Simulation summary

Calculations on Y2WO6 (P42/mnm) with r2SCAN shifted to the HSE06 gap yield a n(0) of 2.09, an ε∞ of 4.35, a refractive index at 589 nm of 2.15, a birefringence Δn at long wavelengths of 0.060, an optical anisotropy Δn (589 nm) of 0.059 and a constringence of 25.
With r2SCAN shifted to the HSE06 gap, we obtain for rhombohedral Ba3Al2(HPO3)6 (R-3) a n(0) of 1.64, an ε∞ of 2.71, a refractive index at 589 nm of 1.66, a birefringence Δn at long wavelengths of 0.006, an optical anisotropy Δn (589 nm) of 0.006 and a constringence of 70.
With r2SCAN+rVV10 shifted to the HSE06 gap, we obtain for Cs4AgBr2Cl (P2/m) a n(0) of 1.80, an ε∞ of 3.22, a refractive index at 589 nm of 1.94, a birefringence Δn at long wavelengths of 0.020, an optical anisotropy Δn (589 nm) of 0.086 and an absorption threshold for vertical transitions at α = 1 μm⁻¹ of 2.71 eV.
Calculations on monoclinic bismuth diselenide (BiSe2) (C2/m) with r2SCAN+rVV10 shifted to the HSE06 gap yield a n(0) of 3.53, an ε∞ of 12.5, a refractive index at 589 nm of 4.36, a birefringence Δn at long wavelengths of 0.382, an optical anisotropy Δn (589 nm) of 0.470 and an absorption threshold for vertical transitions at α = 1 μm⁻¹ of 1.18 eV.
With r2SCAN shifted to the HSE06 gap, we obtain for monoclinic BaBON (P21/c) a n(0) of 1.92, an ε∞ of 3.68, a refractive index at 589 nm of 1.96, a birefringence Δn at long wavelengths of 0.066, an optical anisotropy Δn (589 nm) of 0.074 and a constringence of 34.
With r2SCAN shifted to the HSE06 gap, we obtain for orthorhombic CsPbInF6 (Imma) a n(0) of 1.57, an ε∞ of 2.46, a refractive index at 589 nm of 1.58, a birefringence Δn at long wavelengths of 0.017, an optical anisotropy Δn (589 nm) of 0.019 and a constringence of 47.
Calculations on SrLaMo2O8 (I-4) with r2SCAN+U shifted to the HSE06 gap yield a n(0) of 2.16, an ε∞ of 4.65, a refractive index at 589 nm of 2.07, a birefringence Δn at long wavelengths of 0.063, an optical anisotropy Δn (589 nm) of 0.168 and an absorption threshold for vertical transitions at α = 1 μm⁻¹ of 1.57 eV.
With r2SCAN+rVV10 shifted to the HSE06 gap, we obtain for triclinic C7H5AlCl2O2 (P-1) a n(0) of 1.72, an ε∞ of 2.97, a refractive index at 589 nm of 1.77, a birefringence Δn at long wavelengths of 0.294, an optical anisotropy Δn (589 nm) of 0.350 and a constringence of 20.
Calculations on monoclinic Cu2Al6O5(BO3)4 (Cm) with r2SCAN shifted to the HSE06 gap yield a n(0) of 1.59, an ε∞ of 2.53, a refractive index at 589 nm of 1.61, a birefringence Δn at long wavelengths of 0.045, an optical anisotropy Δn (589 nm) of 0.053 and a constringence of 49.
Calculations on monoclinic BaYBO4 (P21/m) with r2SCAN shifted to the HSE06 gap yield a n(0) of 1.87, an ε∞ of 3.48, a refractive index at 589 nm of 1.89, a birefringence Δn at long wavelengths of 0.029, an optical anisotropy Δn (589 nm) of 0.029 and a constringence of 54.
With r2SCAN+rVV10 shifted to the HSE06 gap, we obtain for rhombohedral Cs3Tl3GeBr8 (R-3m) a n(0) of 1.89, an ε∞ of 3.57, a refractive index at 589 nm of 1.96, a birefringence Δn at long wavelengths of 0.004, an optical anisotropy Δn (589 nm) of 0.003 and a constringence of 18.
Calculations on monoclinic CsRbTl2F4 (P2/m) with r2SCAN shifted to the HSE06 gap yield a n(0) of 1.74, an ε∞ of 3.03, a refractive index at 589 nm of 1.78, a birefringence Δn at long wavelengths of 0.018, an optical anisotropy Δn (589 nm) of 0.024 and a constringence of 28.
Calculations on LiSc(BH4)4 (Ccc2) with r2SCAN shifted to the HSE06 gap yield a n(0) of 1.60, an ε∞ of 2.56, a refractive index at 589 nm of 1.62, a birefringence Δn at long wavelengths of 0.024, an optical anisotropy Δn (589 nm) of 0.025 and a constringence of 37.
Calculations on C22H28K2O14 (P-1) with r2SCAN+rVV10 shifted to the HSE06 gap yield a n(0) of 1.70, an ε∞ of 2.89, a refractive index at 589 nm of 1.74, a birefringence Δn at long wavelengths of 0.225, an optical anisotropy Δn (589 nm) of 0.257 and a constringence of 21.
With r2SCAN shifted to the HSE06 gap, we obtain for RhSbS (Pca21) a n(0) of 3.93, an ε∞ of 15.4, a refractive index at 589 nm of 5.24, a birefringence Δn at long wavelengths of 0.016, an optical anisotropy Δn (589 nm) of 0.036 and an absorption threshold for vertical transitions at α = 1 μm⁻¹ of 1.85 eV.
Calculations on Rb4Ac3PuS8 (R-3m) with r2SCAN+rVV10 shifted to the HSE06 gap yield a n(0) of 1.99, an ε∞ of 3.95, a refractive index at 589 nm of 2.04, a birefringence Δn at long wavelengths of 0.093, an optical anisotropy Δn (589 nm) of 0.110 and a constringence of 24.
With r2SCAN shifted to the HSE06 gap, we obtain for monoclinic BaZnAlF7 (P21/c) a n(0) of 1.48, an ε∞ of 2.19, a refractive index at 589 nm of 1.49, a birefringence Δn at long wavelengths of 0.013, an optical anisotropy Δn (589 nm) of 0.013 and a constringence of 110.
Calculations on tetragonal VP2H8Br6 (I4/m) with r2SCAN+rVV10 shifted to the HSE06 gap yield a n(0) of 2.12, an ε∞ of 4.51, a refractive index at 589 nm of 2.49, a birefringence Δn at long wavelengths of 0.244, an optical anisotropy Δn (589 nm) of 0.660 and an absorption threshold for vertical transitions at α = 1 μm⁻¹ of 2.11 eV.
With r2SCAN shifted to the HSE06 gap, we obtain for rhombohedral RbNi2Se3 (R-3m) a n(0) of 3.31, an ε∞ of 10.9, a refractive index at 589 nm of 3.71, a birefringence Δn at long wavelengths of 1.120, an optical anisotropy Δn (589 nm) of 1.484 and an absorption threshold for vertical transitions at α = 1 μm⁻¹ of 1.10 eV.
Calculations on BaHgGeSe4 (Ama2) with r2SCAN+rVV10 shifted to the HSE06 gap yield a n(0) of 2.53, an ε∞ of 6.38, a refractive index at 589 nm of 2.76, a birefringence Δn at long wavelengths of 0.232, an optical anisotropy Δn (589 nm) of 0.276 and an absorption threshold for vertical transitions at α = 1 μm⁻¹ of 2.64 eV.
With r2SCAN shifted to the HSE06 gap, we obtain for monoclinic strontium hydroxide iodide (Sr(OH)I) (C2/m) a n(0) of 1.80, an ε∞ of 3.25, a refractive index at 589 nm of 1.84, a birefringence Δn at long wavelengths of 0.022, an optical anisotropy Δn (589 nm) of 0.024 and a constringence of 29.
Calculations on monoclinic TlGeCl2F (P21/m) with r2SCAN+rVV10 shifted to the HSE06 gap yield a n(0) of 1.91, an ε∞ of 3.66, a refractive index at 589 nm of 1.97, a birefringence Δn at long wavelengths of 0.150, an optical anisotropy Δn (589 nm) of 0.182 and a constringence of 21.
With r2SCAN+rVV10 shifted to the HSE06 gap, we obtain for monoclinic C6H9NO6 (Cc) a n(0) of 1.60, an ε∞ of 2.57, a refractive index at 589 nm of 1.62, a birefringence Δn at long wavelengths of 0.070, an optical anisotropy Δn (589 nm) of 0.073 and a constringence of 66.
Calculations on Cu4CdZnSn2S8 (P-42m) with r2SCAN shifted to the HSE06 gap yield a n(0) of 2.80, an ε∞ of 7.86, a refractive index at 589 nm of 3.04, a birefringence Δn at long wavelengths of 0.153, an optical anisotropy Δn (589 nm) of 0.167 and an absorption threshold for vertical transitions at α = 1 μm⁻¹ of 1.16 eV.
With r2SCAN shifted to the HSE06 gap, we obtain for BiAsO4 (Cmcm) a n(0) of 2.01, an ε∞ of 4.06, a refractive index at 589 nm of 2.07, a birefringence Δn at long wavelengths of 0.061, an optical anisotropy Δn (589 nm) of 0.062 and a constringence of 28. As measured, BiAsO4 (β, I41/a) has a refractive index of 2.2 (at 589 nm, only one index listed).
Calculations on orthorhombic Sc3AlSe6 (Cmc21) with r2SCAN shifted to the HSE06 gap yield a n(0) of 2.79, an ε∞ of 7.81, a refractive index at 589 nm of 3.13, a birefringence Δn at long wavelengths of 0.073, an optical anisotropy Δn (589 nm) of 0.156 and an absorption threshold for vertical transitions at α = 1 μm⁻¹ of 2.37 eV.
Calculations on LiPdF3 (Immm) with r2SCAN shifted to the HSE06 gap yield a n(0) of 1.68, an ε∞ of 2.82, a refractive index at 589 nm of 1.71, a birefringence Δn at long wavelengths of 0.086, an optical anisotropy Δn (589 nm) of 0.088 and an absorption threshold for vertical transitions at α = 1 μm⁻¹ of 3.97 eV.
With r2SCAN+rVV10 shifted to the HSE06 gap, we obtain for Cs2CuMoS4 (Fddd) a n(0) of 2.29, an ε∞ of 5.23, a refractive index at 589 nm of 2.30, a birefringence Δn at long wavelengths of 0.179, an optical anisotropy Δn (589 nm) of 1.078 and an absorption threshold for vertical transitions at α = 1 μm⁻¹ of 1.25 eV.
With r2SCAN shifted to the HSE06 gap, we obtain for Na3Tl(PO4)2 (C2/m) a n(0) of 1.71, an ε∞ of 2.91, a refractive index at 589 nm of 1.74, a birefringence Δn at long wavelengths of 0.058, an optical anisotropy Δn (589 nm) of 0.069 and a constringence of 32.
With r2SCAN shifted to the HSE06 gap, we obtain for rhombohedral Li2SrZnF6 (R3) a n(0) of 1.46, an ε∞ of 2.14, a refractive index at 589 nm of 1.47, a birefringence Δn at long wavelengths of 0.014, an optical anisotropy Δn (589 nm) of 0.014 and a constringence of 100.
Calculations on K2CuNbSe4 (Fddd) with r2SCAN+rVV10 shifted to the HSE06 gap yield a n(0) of 2.37, an ε∞ of 5.63, a refractive index at 589 nm of 2.62, a birefringence Δn at long wavelengths of 0.221, an optical anisotropy Δn (589 nm) of 0.323 and an absorption threshold for vertical transitions at α = 1 μm⁻¹ of 2.77 eV.
With r2SCAN+rVV10 shifted to the HSE06 gap, we obtain for monoclinic K3YAc2S6 (C2/m) a n(0) of 2.09, an ε∞ of 4.38, a refractive index at 589 nm of 2.18, a birefringence Δn at long wavelengths of 0.095, an optical anisotropy Δn (589 nm) of 0.115 and a constringence of 17.